First-principles data

Q: What does PBEsol ΔSCF on r2SCAN+rVV10 geometries give for a surface Ru atom (bonded to H and 9 Ru, and to C of the adsorbate; 1.2 Å below the adsorbate-free surface's top heavy atom) beside intact adsorbed RuCp2 on Ru(0001)-(2×2) with 0.25 ML of O in hcp sites (θ = 0.99 nm⁻²) (remark: its lab check passed, but had no case like this)?
A: The Ru 3d5/2 XPS peak position on a Fermi-referenced binding-energy scale calibrated with one measured line is 279.65 eV and the Ru 3d5/2 CLS relative to the substrate component is -0.34 eV.

Task: estimate the PBEsol + Landauer transport result for W at the Σ11 (113)[1-10] symmetric tilt grain boundary in fcc Rh (substituting for Rh, 8.35 solute atoms per nm²) (remark: the same calculation in r2SCAN missed its lab check on pure metals' clean boundaries; the solute hardly binds there; the solute's site lies off the boundary plane; may not be converged).
Answer: segregation-induced change in GB specific resistance 0.531 fΩ m², ASR (area-specific resistance) 0.733 fΩ m², average electron reflection coefficient 63.2 % and Landauer G/A 0.8624 ×10¹⁵ S/m²

Task: estimate the r2SCAN+rVV10//rev-vdW-DF2 result for the reaction Al(CH3)3* → Al(CH3)2* + CH3* on Al/Ni-terminated NiAl(110) precovered with 1.2 acac per nm² (1.64 nm² cell, acac: acetylacetonate) (remark: the same calculation in rev-vdW-DF2 missed its lab check on clean surfaces' barriers; the clean surface's cell may differ in width).
Answer: ΔETS relative to the clean surface (gas-phase reference for both) -0.03 eV

Q: What does r2SCAN ΔSCF on r2SCAN+rVV10 geometries give for a C atom (bonded to 3 H and N; one of 2 alike) of intact adsorbed SiMe3(NMe2) on dried amorphous SiO2 substrate with exposed, strained silicon sites and 1.4 × 10¹⁴ free OH groups per cm² (θ = 0.69 nm⁻²) (remark: its lab check passed, but had no case like this; one small patch, and a learned potential made the glass; the surface is metastable, as it has a lower form)?
A: The C 1s binding energy (referenced to the vacuum level of the adsorbate-free surface, calibrated to one measured line) is 291.93 eV.

Task: estimate the TASK on r2SCAN+rVV10 geometries result for a wurtzite-type Al0.67Sc0.33N(0001) capacitor with Ti-terminated TiN(111) electrodes at zero bias (8 cation planes thick, ordered alloy with zigzag chains of the rarer cation, at +2% biaxial strain, rock-salt TiN strained to fit the film, abrupt single-domain model) (remark: not checked against measurements).
Answer: Ez in the film (+z along the out-of-plane polarization) 6.8 MV/cm

Q: What does r²SCAN give for an O atom (bonded to 2 In and 2 Zn; 3.75 Å from the defect) at an O vacancy (charge +2; the missing O was bonded to 2 In and 1 Zn; nearest metals Zn at 2.0 Å, In at 2.4 Å, In at 2.5 Å, In at 3.4 Å and In at 3.5 Å) in amorphous phase of In-Ga-Zn-O with 5:1:3 cation stoichiometry (remark: not checked against measurements; a learned potential made the glass; without the cell's charged background, about 0.2 eV higher per unit of positive charge; with the core hole its sign may differ)?
A: The O 1s binding energy shift without final-state effects, relative to the O average in the defect-free film is 0.28 eV and the ΔEB(O 1s, initial state) with respect to the same site in the defect-free cell is -0.07 eV.

Q: What does r²SCAN give for an O atom (bonded to 3 Ga; 3.24 Å from the defect) at interstitial H (charge -1; as H on metal; nearest metals Ga at 1.6 Å, Ga at 2.3 Å, Ga at 2.6 Å, Ga at 2.7 Å and Ga at 3.1 Å) in amorphous-phase Ga2O3 (remark: such values missed their lab check; a learned potential made the glass; usually not the lowest form at this charge; includes a lasting rearrangement of the glass)?
A: The electric quadrupole coupling constant C_Q of the O-17 nucleus is 6.53 MHz and the quadrupolar asymmetry parameter ηQ is 0.10.

Task: estimate the rev-vdW-DF2//r2SCAN+rVV10 result for the reaction Mo(MeCp)(CO)2(NO) → Mo(MeCp)(CO)(NO)* + CO (Mo(MeCp)(CO)2(NO) = dicarbonyl(methylcyclopentadienyl)(nitrosyl)molybdenum) on amorphous Si3N4 surface with 4.3 NH2 nm⁻² and 4.3 NH nm⁻² (slab cell with a surface area of 1.16 nm²) (remark: r2SCAN+rVV10 missed its lab check on barriers; its edge-sharing tetrahedra may be unusually reactive; one patch of a glass that a learned potential made; the slab has a lower form).
Answer: ETS − EIS, with the adsorbed state as initial state (IS) 1.29 eV and ΔE‡ relative to the separated reactants 0.53 eV

Task: estimate the HSE06 result for a complex of a F-on-O substitution and a N-on-O substitution in InGaZnO4 (#10) (ordered cations, ground-state configuration in each charge state) (remark: the supercell may bias an open shell's anisotropy; not checked against measurements).
Answer: minimum eigenvalue of the elastic dipole tensor P(q = +1), electron chemical potential at the VBM (positive for a defect that expands the host) 3.8 eV, second-largest principal value of the elastic dipole tensor Pij at q = +1 with the Fermi level at the valence band edge (positive sign for expansion) 4.5 eV and P1 in the +1 charge state for EF = Ev (elastic dipole principal values ordered P1 ≥ P2 ≥ P3, positive for dilatation of the crystal) 10.4 eV

Q: What does HSE06 give for Mg_Ga point defect close to the interface of amorphous Al2O3 on amorphous InGa3Zn2O8 (2.3 angstroms inside the InGa3Zn2O8 (amorphous) from interface 1) (remark: one site in one model; the glass itself may hold the carrier; this method missed its lab check)?
A: The thermodynamic transition level ε(0/-1) relative to the valence band maximum of amorphous InGa3Zn2O8 is 0.96 eV.

Task: estimate the rev-vdW-DF2 result for F atom transfer from adsorbed NbF2 to the Si-terminated NbSi2(10-12) surface, leaving NbF* (remark: this method puts whole depositions too far uphill; the surface itself rearranges).
Answer: reaction energy with each species adsorbed separately -0.36 eV

Q: What does r2SCAN ΔSCF on r2SCAN+rVV10 geometries give for a Ga atom (bonded to 3 C, and to Si of the surface) of intact adsorbed GaMe3 on clean Si(100)-p(2×2) with buckled dimers (θ = 0.85 nm⁻²) (remark: its lab check passed, but had no case like this; its calibration, in a metal, may not carry over; at best metastable, as a reacted form is lower)?
A: The Ga 2p3/2 binding energy (referenced to the vacuum level of the adsorbate-free surface, calibrated to one measured line) is 1120.14 eV.

Q: What does HSE06 on r2SCAN geometries give for Mg on Ga's site at the threading edge (a-type) dislocation in GaN (P63mc) (Burgers vector 1/3⟨11-20⟩, line along [0001], glide plane (1-100), core structure: 5/7 ring, one defect per 10.4 Å of line) (remark: the same calculation in r2SCAN missed its lab check in Si; an atom probe ranks the edge and mixed cores the other way)?
A: The segregation energy to the dislocation with EF at VBM + 1.6 eV, sign chosen so that positive means attraction is 1.03 eV and the segregation energy to the dislocation with EF at VBM + 2.8 eV, sign chosen so that positive means attraction is 0.81 eV.

Q: What does r2SCAN+rVV10 give for atomic H adsorbed on fluorinated monoclinic HfO2(001), with 7.6 bridging F per nm² (coverage 0.95 per nm²) (remark: one of several forms of this termination; the surface is metastable, as it has a lower form)?
A: The min. d(H–O), adsorbate H to surface O is 0.96 Å.

Task: estimate the HSE06 on r2SCAN geometries result for an O atom (bonded to 2 In and 2 Zn; 3.53 Å from the defect) at interstitial H (charge +1; as a hydroxyl; nearest metals Zn at 2.3 Å, Zn at 2.4 Å, In at 2.4 Å, Zn at 2.4 Å and In at 2.8 Å) in amorphous In-Zn oxide (In:Zn = 1:2) (remark: such values missed their lab check; a learned potential made the glass).
Answer: electric quadrupole coupling constant C_Q of the O-17 nucleus 3.29 MHz

Q: What does PBEsol ΔSCF on r2SCAN+rVV10 geometries give for an I atom (bonded to C, and to 3 Mo of the surface) of intact adsorbed EtI on clean (110) surface of molybdenum (θ = 0.89 nm⁻²) (remark: not checked against measurements; at best metastable, as a reacted form is lower)?
A: The core-level I 3d5/2 binding-energy shift (relative to I bonded to C in gaseous EtI, after adding the adsorbate-free surface's work function) is -1.05 eV.